Relaxed structures from a DFT study of V on Si's site at the C core of the Lomer edge dislocation in SiC (F-43m)

They can include metastable forms and reference structures, such as a clean host or a free molecule. Learned potentials proposed many of the starting structures, and made any amorphous part.

The defect in the dipole's cell (C280Si279V, charge +1), relaxed in r2SCAN:
560
Lattice="15.3561 -15.482 -1.5404 15.3562 15.482 1.5401 0 0 12.3218" pbc="T T T"
Si 15.312 -13.821 0
C 13.913 -12.653 0
C 16.967 -12.726 0
Si 15.747 -9.399 0
Si 18.828 -9.445 0
Si 12.737 -9.321 0
Si 9.727 -9.209 0
C 20.433 -8.356 0
C 14.276 -8.265 0
C 17.314 -8.306 0
C 8.184 -8.198 0
C 11.269 -8.208 0
Si 6.649 -5.161 0
Si 9.726 -5.162 0
Si 12.735 -5.073 0
Si 15.733 -4.993 0
Si 18.826 -4.956 -0.001
Si 21.974 -4.887 -0.001
Si 25.125 -4.881 0
C 8.188 -4.177 0
C 5.179 -4.058 0
C 11.199 -4.058 0
C 14.167 -3.905 0
C 17.218 -3.863 -0.001
C 20.347 -3.799 -0.002
C 26.75 -3.791 0
C 23.549 -3.697 -0.001
Si 7.038 -1.038 0
Si 9.339 -1.039 0
Si 4.176 -0.678 0
Si 12.198 -0.675 0.001
Si 1.125 -0.583 0
Si 15.246 -0.587 0.007
Si 18.398 -0.555 -0.009
Si 28.733 -0.515 0
Si 21.571 -0.38 -0.003
Si 25.54 -0.366 0
C 15.066 -14.907 1.54
Si 14.072 -11.566 1.54
Si 17.122 -11.634 1.54
C 18.76 -10.562 1.54
C 15.663 -10.491 1.54
C 12.676 -10.375 1.54
Si 8.187 -7.184 1.54
Si 11.272 -7.188 1.54
Si 14.287 -7.198 1.54
Si 17.326 -7.197 1.54
Si 20.438 -7.209 1.54
Si 23.546 -7.21 1.54
C 6.639 -6.178 1.54
C 9.734 -6.177 1.54
C 12.779 -6.118 1.54
C 15.789 -6.083 1.54
C 18.869 -6.078 1.54
C 21.992 -6.04 1.54
Si 8.189 -3.174 1.54
Si 5.252 -3.015 1.54
Si 11.126 -3.016 1.54
Si 14.04 -2.825 1.54
Si 17.106 -2.771 1.54
Si 20.274 -2.684 1.54
Si 26.835 -2.667 1.54
Si 23.556 -2.544 1.54
C 6.774 -2.047 1.54
C 9.607 -2.047 1.54
C 3.93 -1.759 1.54
C 12.45 -1.756 1.54
C 15.472 -1.67 1.54
C 18.576 -1.629 1.54
C 28.529 -1.612 1.54
C 21.781 -1.489 1.54
C 25.318 -1.482 1.54
Si 6.23 1.433 1.54
Si 10.132 1.436 1.54
Si 3.046 1.596 1.54
Si 13.311 1.611 1.54
V 16.355 1.626 1.541
Si 19.46 1.704 1.54
Si 27.647 1.758 1.54
Si 22.253 2.076 1.54
Si 24.831 2.085 1.54
C 8.193 2.408 1.54
C 4.779 2.655 1.54
C 11.589 2.662 1.54
C 14.708 2.828 1.54
C 17.792 2.802 1.54
C 20.682 3.034 1.54
C 26.383 3.047 1.54
C 23.534 3.319 1.54
Si 6.623 5.942 1.54
Si 9.751 5.947 1.54
Si 12.896 6.05 1.54
Si 15.978 6.095 1.54
Si 18.986 6.161 1.54
Si 21.999 6.271 1.54
C 8.188 7.109 1.54
C 11.296 7.133 1.54
C 14.414 7.18 1.54
C 17.452 7.218 1.54
C 20.455 7.269 1.54
Si 18.997 10.412 1.54
Si 12.912 10.536 1.54
Si 16 10.496 1.54
C 14.517 11.623 1.54
C 17.567 11.576 1.54
Si 15.313 -13.821 3.081
C 13.915 -12.653 3.08
C 16.968 -12.726 3.08
Si 15.747 -9.399 3.08
Si 18.828 -9.445 3.08
Si 12.737 -9.321 3.08
Si 9.728 -9.209 3.08
C 20.433 -8.356 3.081
C 14.276 -8.265 3.08
C 17.314 -8.306 3.08
C 8.185 -8.198 3.079
C 11.27 -8.208 3.08
Si 6.649 -5.162 3.08
Si 9.726 -5.162 3.08
Si 12.735 -5.073 3.08
Si 15.733 -4.993 3.081
Si 18.826 -4.956 3.081
Si 21.974 -4.887 3.081
Si 25.126 -4.881 3.081
C 8.188 -4.177 3.08
C 5.18 -4.058 3.08
C 11.199 -4.058 3.08
C 14.167 -3.905 3.08
C 17.218 -3.864 3.081
C 20.347 -3.799 3.082
C 26.75 -3.791 3.081
C 23.549 -3.697 3.081
Si 7.038 -1.038 3.08
Si 9.339 -1.039 3.081
Si 4.176 -0.678 3.081
Si 12.198 -0.675 3.079
Si 1.125 -0.583 3.081
Si 15.245 -0.587 3.074
Si 18.398 -0.555 3.09
Si 28.733 -0.515 3.08
Si 21.571 -0.38 3.083
Si 25.54 -0.366 3.08
C 5.897 0.376 3.081
C 10.482 0.379 3.08
C 2.798 0.514 3.081
C 13.586 0.523 3.076
C 16.724 0.547 3.109
C 19.773 0.657 3.086
C 27.325 0.672 3.08
C 22.728 1.063 3.081
C 24.363 1.067 3.08
Si 8.187 3.576 3.081
Si 4.906 3.759 3.081
Si 11.46 3.768 3.084
Si 14.583 3.881 3.097
Si 17.627 3.925 3.109
Si 20.603 4.092 3.082
Si 26.477 4.099 3.081
Si 23.54 4.285 3.081
C 6.597 4.78 3.08
C 9.778 4.785 3.081
C 12.957 4.937 3.088
C 16.056 5.001 3.085
C 19.04 5.093 3.074
C 22.005 5.263 3.079
C 25.07 5.267 3.08
Si 11.296 8.282 3.082
Si 14.405 8.295 3.082
Si 17.443 8.29 3.081
Si 20.457 8.295 3.079
C 9.744 9.446 3.081
C 12.864 9.409 3.081
C 15.943 9.401 3.081
C 18.953 9.364 3.08
Si 14.636 12.725 3.081
Si 17.691 12.661 3.081
C 16.267 13.812 3.081
C 15.066 -14.907 4.621
Si 14.073 -11.565 4.621
Si 17.123 -11.633 4.621
C 18.76 -10.562 4.621
C 15.664 -10.491 4.621
C 12.677 -10.375 4.621
Si 8.187 -7.185 4.62
Si 11.273 -7.187 4.62
Si 14.287 -7.198 4.621
Si 17.326 -7.196 4.621
Si 20.438 -7.209 4.621
Si 23.546 -7.211 4.621
C 6.64 -6.179 4.62
C 9.735 -6.177 4.62
C 12.779 -6.118 4.62
C 15.789 -6.083 4.621
C 18.869 -6.078 4.621
C 21.992 -6.04 4.621
Si 8.188 -3.175 4.621
Si 5.252 -3.016 4.62
Si 11.125 -3.016 4.62
Si 14.04 -2.82 4.618
Si 17.103 -2.768 4.622
Si 20.271 -2.681 4.625
Si 26.834 -2.666 4.621
Si 23.554 -2.543 4.622
C 6.773 -2.048 4.62
C 9.606 -2.048 4.621
C 3.93 -1.759 4.621
C 12.448 -1.754 4.619
C 15.471 -1.663 4.619
C 18.574 -1.629 4.629
C 28.529 -1.611 4.621
C 21.779 -1.488 4.623
C 25.317 -1.482 4.621
Si 6.231 1.433 4.621
Si 10.137 1.436 4.622
Si 3.046 1.596 4.621
Si 13.322 1.602 4.624
Si 16.412 1.678 4.643
Si 19.443 1.751 4.624
Si 27.649 1.757 4.621
Si 22.257 2.081 4.622
Si 24.834 2.085 4.621
C 8.193 2.408 4.621
C 4.779 2.654 4.621
C 11.596 2.656 4.62
C 14.76 2.763 4.621
C 17.815 2.828 4.625
C 20.699 3.042 4.621
C 26.386 3.047 4.621
C 23.542 3.32 4.621
Si 6.623 5.942 4.621
Si 9.752 5.947 4.622
Si 12.896 6.051 4.627
Si 15.979 6.097 4.628
Si 18.989 6.161 4.622
Si 22 6.271 4.62
C 8.189 7.109 4.621
C 11.296 7.134 4.623
C 14.415 7.182 4.623
C 17.454 7.218 4.621
C 20.457 7.269 4.618
Si 18.997 10.412 4.62
Si 12.912 10.536 4.621
Si 16.001 10.496 4.621
C 14.517 11.623 4.621
C 17.568 11.576 4.621
Si 15.313 -13.821 6.161
C 13.915 -12.653 6.161
C 16.968 -12.726 6.161
Si 15.747 -9.399 6.161
Si 18.828 -9.445 6.161
Si 12.738 -9.32 6.161
Si 9.73 -9.208 6.161
C 20.434 -8.356 6.161
C 14.277 -8.265 6.161
C 17.314 -8.306 6.161
C 8.187 -8.196 6.161
C 11.271 -8.207 6.161
Si 6.649 -5.163 6.161
Si 9.726 -5.162 6.161
Si 12.735 -5.071 6.16
Si 15.732 -4.992 6.161
Si 18.824 -4.955 6.162
Si 21.972 -4.886 6.162
Si 25.124 -4.88 6.161
C 8.188 -4.178 6.161
C 5.18 -4.059 6.161
C 11.198 -4.057 6.16
C 14.167 -3.902 6.159
C 17.216 -3.863 6.162
C 20.345 -3.799 6.163
C 26.749 -3.79 6.161
C 23.547 -3.696 6.162
Si 7.038 -1.039 6.161
Si 9.337 -1.039 6.161
Si 4.176 -0.678 6.161
Si 12.194 -0.675 6.161
Si 1.125 -0.583 6.161
Si 15.244 -0.581 6.164
Si 18.36 -0.523 6.163
Si 28.733 -0.515 6.161
Si 21.558 -0.371 6.162
Si 25.539 -0.365 6.161
C 5.896 0.376 6.161
C 10.478 0.378 6.161
C 2.798 0.514 6.161
C 13.575 0.517 6.161
C 16.661 0.575 6.164
C 19.759 0.669 6.161
C 27.326 0.672 6.161
C 22.726 1.065 6.161
C 24.362 1.067 6.161
Si 8.189 3.576 6.161
Si 4.907 3.759 6.161
Si 11.466 3.764 6.162
Si 14.603 3.858 6.165
Si 17.656 3.924 6.168
Si 20.61 4.098 6.162
Si 26.479 4.099 6.161
Si 23.544 4.286 6.161
C 6.598 4.78 6.161
C 9.78 4.783 6.161
C 12.97 4.924 6.162
C 16.065 4.995 6.162
C 19.054 5.106 6.161
C 22.012 5.267 6.161
C 25.074 5.268 6.161
Si 11.296 8.282 6.163
Si 14.406 8.295 6.163
Si 17.445 8.29 6.162
Si 20.458 8.294 6.16
C 9.744 9.446 6.162
C 12.864 9.409 6.162
C 15.944 9.401 6.161
C 18.955 9.364 6.16
Si 14.636 12.725 6.161
Si 17.691 12.661 6.161
C 16.267 13.812 6.161
C 15.066 -14.907 7.701
Si 14.073 -11.565 7.701
Si 17.122 -11.633 7.701
C 18.76 -10.562 7.701
C 15.664 -10.491 7.701
C 12.677 -10.375 7.701
Si 8.188 -7.184 7.702
Si 11.273 -7.186 7.701
Si 14.287 -7.198 7.701
Si 17.325 -7.196 7.701
Si 20.437 -7.209 7.701
Si 23.546 -7.211 7.701
C 6.64 -6.178 7.702
C 9.735 -6.176 7.702
C 12.78 -6.116 7.701
C 15.788 -6.083 7.701
C 18.868 -6.078 7.701
C 21.992 -6.041 7.701
Si 8.188 -3.175 7.701
Si 5.251 -3.016 7.701
Si 11.124 -3.016 7.701
Si 14.039 -2.821 7.701
Si 17.096 -2.763 7.701
Si 20.263 -2.674 7.701
Si 26.834 -2.666 7.701
Si 23.551 -2.541 7.701
C 6.772 -2.048 7.701
C 9.604 -2.048 7.701
C 3.93 -1.759 7.701
C 12.446 -1.756 7.701
C 15.465 -1.669 7.701
C 18.559 -1.616 7.701
C 28.528 -1.612 7.701
C 21.773 -1.484 7.701
C 25.317 -1.481 7.701
Si 6.231 1.433 7.701
Si 10.136 1.436 7.701
Si 3.046 1.597 7.701
Si 13.321 1.601 7.701
Si 16.411 1.669 7.701
Si 19.439 1.756 7.701
Si 27.649 1.757 7.701
Si 22.256 2.083 7.701
Si 24.834 2.084 7.701
C 8.192 2.408 7.701
C 4.779 2.654 7.701
C 11.595 2.656 7.701
C 14.76 2.76 7.701
C 17.813 2.829 7.701
C 20.7 3.044 7.701
C 26.386 3.047 7.701
C 23.543 3.32 7.701
Si 6.624 5.942 7.701
Si 9.754 5.946 7.701
Si 12.902 6.045 7.701
Si 15.982 6.092 7.701
Si 18.994 6.165 7.701
Si 22.003 6.274 7.701
C 8.19 7.108 7.701
C 11.3 7.131 7.701
C 14.417 7.18 7.701
C 17.455 7.218 7.701
C 20.461 7.273 7.701
Si 18.998 10.412 7.701
Si 12.912 10.537 7.701
Si 16.001 10.496 7.701
C 14.517 11.623 7.701
C 17.568 11.576 7.701
Si 15.313 -13.821 9.241
C 13.915 -12.653 9.241
C 16.968 -12.726 9.241
Si 15.747 -9.399 9.241
Si 18.828 -9.445 9.241
Si 12.737 -9.321 9.241
Si 9.728 -9.209 9.242
C 20.433 -8.356 9.241
C 14.276 -8.265 9.241
C 17.314 -8.306 9.241
C 8.185 -8.198 9.242
C 11.27 -8.208 9.242
Si 6.649 -5.162 9.242
Si 9.726 -5.162 9.242
Si 12.735 -5.071 9.243
Si 15.732 -4.992 9.241
Si 18.824 -4.955 9.241
Si 21.972 -4.886 9.24
Si 25.125 -4.881 9.241
C 8.188 -4.177 9.242
C 5.179 -4.058 9.242
C 11.198 -4.057 9.242
C 14.167 -3.902 9.243
C 17.216 -3.863 9.24
C 20.345 -3.799 9.239
C 26.749 -3.791 9.241
C 23.547 -3.696 9.241
Si 7.037 -1.039 9.241
Si 9.337 -1.039 9.241
Si 4.176 -0.678 9.241
Si 12.194 -0.675 9.241
Si 1.125 -0.583 9.241
Si 15.244 -0.581 9.238
Si 18.36 -0.523 9.24
Si 28.733 -0.515 9.241
Si 21.558 -0.371 9.241
Si 25.539 -0.365 9.241
C 5.896 0.376 9.241
C 10.478 0.378 9.242
C 2.798 0.514 9.242
C 13.575 0.517 9.242
C 16.661 0.575 9.239
C 19.759 0.669 9.241
C 27.326 0.672 9.241
C 22.726 1.065 9.241
C 24.362 1.067 9.241
Si 8.189 3.576 9.241
Si 4.907 3.759 9.241
Si 11.466 3.764 9.24
Si 14.603 3.858 9.237
Si 17.656 3.924 9.234
Si 20.61 4.098 9.24
Si 26.479 4.099 9.241
Si 23.544 4.286 9.241
C 6.598 4.78 9.242
C 9.78 4.783 9.242
C 12.97 4.924 9.241
C 16.065 4.995 9.241
C 19.054 5.106 9.241
C 22.012 5.267 9.242
C 25.074 5.268 9.241
Si 11.296 8.282 9.24
Si 14.406 8.295 9.24
Si 17.445 8.29 9.24
Si 20.458 8.294 9.242
C 9.744 9.446 9.241
C 12.864 9.409 9.241
C 15.944 9.401 9.241
C 18.955 9.364 9.242
Si 14.636 12.725 9.241
Si 17.691 12.661 9.241
C 16.267 13.812 9.241
C 15.066 -14.907 10.782
Si 14.072 -11.566 10.781
Si 17.122 -11.634 10.781
C 18.76 -10.562 10.781
C 15.663 -10.491 10.782
C 12.676 -10.375 10.782
Si 8.187 -7.184 10.782
Si 11.272 -7.187 10.782
Si 14.287 -7.198 10.782
Si 17.326 -7.196 10.781
Si 20.437 -7.209 10.781
Si 23.546 -7.21 10.781
C 6.639 -6.178 10.782
C 9.734 -6.177 10.782
C 12.779 -6.118 10.782
C 15.788 -6.083 10.781
C 18.869 -6.078 10.781
C 21.992 -6.04 10.781
Si 8.188 -3.174 10.782
Si 5.252 -3.015 10.782
Si 11.125 -3.015 10.782
Si 14.04 -2.82 10.784
Si 17.103 -2.768 10.78
Si 20.271 -2.681 10.777
Si 26.834 -2.667 10.781
Si 23.554 -2.543 10.78
C 6.773 -2.047 10.782
C 9.606 -2.047 10.782
C 3.93 -1.759 10.782
C 12.448 -1.754 10.784
C 15.471 -1.663 10.784
C 18.574 -1.629 10.773
C 28.529 -1.612 10.782
C 21.779 -1.488 10.779
C 25.317 -1.482 10.781
Si 6.231 1.433 10.781
Si 10.137 1.436 10.781
Si 3.046 1.597 10.782
Si 13.322 1.602 10.778
Si 16.412 1.678 10.76
Si 19.443 1.751 10.778
Si 27.649 1.757 10.781
Si 22.257 2.081 10.78
Si 24.834 2.085 10.781
C 8.193 2.408 10.782
C 4.779 2.654 10.782
C 11.597 2.656 10.782
C 14.76 2.762 10.782
C 17.815 2.828 10.777
C 20.699 3.042 10.781
C 26.386 3.047 10.781
C 23.542 3.32 10.781
Si 6.623 5.942 10.781
Si 9.752 5.947 10.78
Si 12.896 6.051 10.775
Si 15.979 6.097 10.775
Si 18.989 6.161 10.78
Si 22.001 6.271 10.782
C 8.189 7.109 10.781
C 11.296 7.134 10.779
C 14.415 7.182 10.78
C 17.454 7.218 10.781
C 20.457 7.269 10.785
Si 18.997 10.412 10.782
Si 12.912 10.536 10.781
Si 16 10.496 10.781
C 14.517 11.623 10.782
C 17.568 11.576 10.782
C 5.897 0.376 12.322
C 10.482 0.379 12.323
C 2.798 0.514 12.322
C 13.586 0.523 12.326
C 16.724 0.548 12.293
C 19.773 0.657 12.316
C 27.325 0.672 12.322
C 22.727 1.063 12.321
C 24.363 1.067 12.322
Si 8.187 3.576 12.322
Si 4.906 3.759 12.322
Si 11.46 3.768 12.318
Si 14.583 3.881 12.306
Si 17.627 3.925 12.293
Si 20.603 4.092 12.32
Si 26.477 4.099 12.321
Si 23.54 4.285 12.321
C 6.597 4.78 12.322
C 9.778 4.785 12.322
C 12.957 4.937 12.314
C 16.056 5.001 12.318
C 19.04 5.093 12.328
C 22.005 5.263 12.323
C 25.07 5.267 12.322
Si 11.296 8.282 12.321
Si 14.405 8.295 12.321
Si 17.443 8.29 12.322
Si 20.457 8.295 12.323
C 9.744 9.446 12.321
C 12.864 9.409 12.322
C 15.943 9.401 12.322
C 18.953 9.364 12.322
Si 14.636 12.725 12.322
Si 17.691 12.661 12.322
C 16.267 13.812 12.322
